Calculated properties

Within DFT-PBEsol, Zn2Sn2GeO8 (C2/m) is found to have a volume per atom of 13.1 Å³ per atom.
Within HSE06+D3, trigonal GaIn₇S₄Se₄ (P3m1, no. 156) ([0001] axis strained uniaxially by +0.75%) is found to have a calculated lowest direct band-gap energy E_dir of 1.504 eV.
tetragonal BiO₄Y (I4₁/amd, no. 141) was studied in PBEsol0, where its calculated lowest direct band-gap energy E_dir equals 3.121 eV.
Within DFT-PBEsol, orthorhombic Ca₂O₃S₃V₂ (Fmm2, no. 42) (remark: not the ground state) is found to have a total magnetic moment per atom of 0.19 μB/atom.
Within r2SCAN+rVV10, monoclinic MoOBr₂ (molybdenum(IV) oxybromide) (C2/m, no. 12) (6 GPa) is found to have a volume per atom of 19.1 Å³ per atom.
Within MS0, tetragonal AlBi₂LaO₆ (P4/mmm, no. 123) is found to have a volume per atom of 14.4 Å³ per atom.
Within DFT-HSE06, monoclinic FO₂RbSe (P2₁/m, no. 11) is found to have an average Rb-site bond length (7 nearest neighbors) of 3.024 Å.
Within MACE-MPA-0 (machine-learned potential), trigonal Cd₃Hg₃S₄Te₂ (P3m1, no. 156) (remark: without LO-TO splitting) is found to have a maximum zone-center phonon frequency (no LO-TO splitting) of 251 cm-1.
Within PET-OMat-S (machine-learned potential), Hf3FeCu (Fmmm) (remark: without LO-TO splitting) is found to have a maximum zone-center phonon frequency (no LO-TO splitting) of 282 cm-1.
CaZn (Cmcm) (+1.2% shear strain between [100] and [010]) was studied in DFT (LDA) (remark: doubtful), where its mean carrier speed at the Fermi energy equals 4.210 10⁵ m/s.
Within DFT-r2SCAN, tetragonal GaNi₂Pt (I4̄m2, no. 119) is found to have a density of states within about 0.2 eV of the Fermi energy of 1.257 states/eV per atom and a mean carrier speed at the Fermi energy of 2.193 10⁵ m/s.
tetragonal BiLa₅Se₄ (I4/m, no. 87) was studied in LAK (remark: doubtful: it includes the strain energy of another functional's geometry), where its heat of formation equals -1.91 eV per atom.